compound  symmetry  functional  remark  result
CdIn2GeN4  I-42m  r2SCAN+rVV10  -  lattice contribution to the thermal conductivity at 300 K, maximized over direction (Boltzmann equation, r2SCAN functional) 38.10 W/m-K
Rb2Ta4O11  R-3c  r2SCANh  without LO-TO splitting  highest-frequency Γ mode without LO–TO splitting 913 cm⁻¹
La3BiSe6  Cmc2_1  DFT-r2SCAN  -  max. k_t² 5.51 %; largest d_33 over all crystal orientations 13.4 pC/N; maximum longitudinal piezoelectric stress coefficient 1.01 C/m²; maximum effective transverse piezoelectric coefficient e31,f 0.43 C/m²; maximum longitudinal piezoelectric voltage coefficient 61.0 mV m/N; largest ratio of the squared effective piezoelectric coefficient e31,f to the absolute permittivity 1.3 GPa
triclinic nickel metavanadate  -  r2SCAN+U  -  r2SCAN+U BTE phonon MFP at 50% thermal conductivity accumulation at 300 K 32.3 nm; four-phonon scattering fraction for heat-carrying modes at 300 K from the Boltzmann transport equation with r2SCAN+U 5.7 %; r2SCAN+U isotope effect P = κ_pure/κ_nat − 1 on the lattice thermal conductivity at 300 K 0.33 %